| compound | system | functional | remark | result |
|---|---|---|---|---|
| Al(110) surface carrying 6.7 adsorbed sulfur atoms per nm², with no termination before adsorption | reaction H2S(g) → S(surface) + H2(g), 0.90 nm² surface cell | rev-vdW-DF2//r2SCAN+rVV10 | r2SCAN+rVV10 missed its lab check; a rebuilt layer, which a real surface needn't reach | avg. reaction energy, zero to current coverage -1.85 eV |
| restructured clean m-HfO2(001) after substituting 2 F for each of 8.5 O atoms per nm² | reaction O(surface) + 2 HF(g) → 2 F(surface) + H2O(g), 1.05 nm² surface cell | rev-vdW-DF2//r2SCAN+rVV10 | not checked against measurements; a rebuilt layer, which a real surface needn't reach | avg. reaction energy, zero to current coverage -1.87 eV; mean energy change of the reaction on going from 5.7 nm⁻² to this coverage -1.26 eV |
| β-Si3N4(0001) with 6.0 NH2 and 6.0 NH per nm², after replacing 2.0 NH2 per nm² by Br | reaction NH2(surface) + 1/2 Br2(g) → Br(surface) + 1/2 N2(g) + H2(g), 1.50 nm² cell | r2SCAN+rVV10 | not checked against measurements | avg. reaction energy, zero to current coverage 0.03 eV |
| rearranged OH-terminated amorphous InGaZnO4 with 0.9 OH/nm² replaced by Cl | reaction OH(surface) + 1/2 Cl2(g) → Cl(surface) + 1/2 O2(g) + 1/2 H2(g), 1.16 nm² surface cell | rev-vdW-DF2//r2SCAN+rVV10 | not checked against measurements; one patch of a glass that a learned potential made | avg. reaction energy, zero to current coverage 0.63 eV |
| AlN(10-10) slab, initially bare, with H surface coverage of 2.2 atoms per square nanometre | reaction H(g) → H(surface), 0.93 nm² surface cell | RPBE//r2SCAN+rVV10 | not checked against measurements | avg. reaction energy, zero to current coverage -2.98 eV |
| initially bare bixbyite Y2O3(111), after adsorbing 1.5 HCl per nm² | reaction HCl(g) → HCl(surface, split or whole), 1.94 nm² cell | r2SCAN+rVV10 | not checked against measurements | avg. reaction energy, zero to current coverage -3.40 eV; mean energy change of the reaction on going from 0.5 nm⁻² to this coverage -3.33 eV |
| OH-terminated β-Ga2O3(010) (5.8 terminal and 5.8 bridging groups per nm²) after exchange of 0.7 OH groups per nm² for chlorine | reaction OH(surface) + HCl(g) → Cl(surface) + H2O(g), 1.37 nm² surface cell | rev-vdW-DF2//r2SCAN+rVV10 | not checked against measurements | avg. reaction energy, zero to current coverage -0.56 eV |
| α-cristobalite SiO2(101) with 4.9 preadsorbed F and 3.7 subsequently adsorbed HF per square nanometer | reaction HF(g) → HF(surface, split or whole), 1.63 nm² surface cell | r2SCAN+rVV10 | not checked against measurements; a rebuilt layer, which a real surface needn't reach | avg. reaction energy, zero to current coverage -0.58 eV; mean energy change of the reaction on going from 2.5 nm⁻² to this coverage -0.51 eV |
| originally adsorbate-free Ge(100) with buckled dimer rows in p(2×2) order, with 6.3 N nm⁻² added by adsorption | reaction NH3(g) → N(surface) + 3/2 H2(g), 1.28 nm² surface cell | rev-vdW-DF2//r2SCAN+rVV10 | r2SCAN+rVV10 missed its lab check on metals; a rebuilt layer, which a real surface needn't reach | avg. reaction energy, zero to current coverage 1.01 eV |
| Cu(111) surface carrying 6.1 adsorbed sulfur atoms per nm², with no termination before adsorption | reaction H2S(g) → S(surface) + H2(g), 0.66 nm² surface cell | RPBE//r2SCAN+rVV10 | r2SCAN+rVV10 missed its lab check | avg. reaction energy, zero to current coverage -0.61 eV |
| initially adsorbate-free anatase TiO2(101) with 5.2 × 10¹⁴ O atoms/cm² replaced, 2 F for each O | reaction O(surface) + 2 HF(g) → 2 F(surface) + H2O(g), 1.16 nm² surface cell | HSE06//r2SCAN+rVV10 | not checked against measurements | avg. reaction energy, zero to current coverage -1.30 eV; mean energy change of the reaction on going from 3.4 nm⁻² to this coverage -1.26 eV |
| single-layer MoS2 with 11.5 adsorbed Cl atoms per nm² | reaction Cl(g) → Cl(surface), 1.40 nm² surface cell | r2SCAN+rVV10 | not checked against measurements; a rebuilt layer, which a real surface needn't reach | avg. reaction energy, zero to current coverage -1.35 eV |
| rearranged form of bare C54-TiSi2(001), after adsorbing 11.5 Cl per nm² | reaction 1/2 Cl2(g) → Cl(surface), 1.57 nm² surface cell | r2SCAN+rVV10 | not checked against measurements; a rebuilt layer, which a real surface needn't reach | avg. reaction energy, zero to current coverage -2.24 eV; mean energy change of the reaction on going from 7.7 nm⁻² to this coverage -1.81 eV |
| initially bare a-Al2O3 with 14.4 HF adsorbed per nm² | reaction HF(g) → HF(surface, split or whole), 1.11 nm² surface cell | RPBE//r2SCAN+rVV10 | not checked against measurements; a rebuilt layer, which a real surface needn't reach; one patch of a glass that a learned potential made; the slab may be too thin | avg. reaction energy, zero to current coverage -0.97 eV; mean energy change of the reaction on going from 9.9 nm⁻² to this coverage -0.69 eV |
| hydroxylated rutile SnO2(110), with 4.7 terminal OH and 4.7 bridging OH per nm², after adsorbing 1.6 HF per nm² | reaction HF(g) → HF(surface, split or whole), 1.29 nm² surface cell | rev-vdW-DF2//r2SCAN+rVV10 | not checked against measurements; sensitive to the slab's thickness | avg. reaction energy, zero to current coverage -0.87 eV; mean energy change of the reaction on going from 0.8 nm⁻² to this coverage -0.95 eV |
| initially clean monoclinic ZrO2(-111) with 10.5 × 10¹⁴ O atoms per cm² replaced, each by 2 F atoms | reaction O(surface) + F2(g) → 2 F(surface) + 1/2 O2(g), 1.33 nm² surface cell | r2SCAN+rVV10 | not checked against measurements; a rebuilt layer, which a real surface needn't reach | avg. reaction energy, zero to current coverage -4.85 eV |